First-principles data

AlNbO4 (P-4m2)
functional: HSEsol
theoretical E_g: 3.60 eV

Sc3AlO6 (R3)
functional: MACE-MPA-0 (machine-learned potential)
average volume per atom: 11.1 Å^3/atom

Li2TaSbO6 (P4/m), at 12 GPa
functional: DFT-PBE
average volume per atom: 10.8 Å^3/atom

W2NCl8 (P-1)
functional: DFT-PBE
remark: doubtful
electronic density of states near the Fermi level (within about 0.4 eV): 0.411 states/eV per atom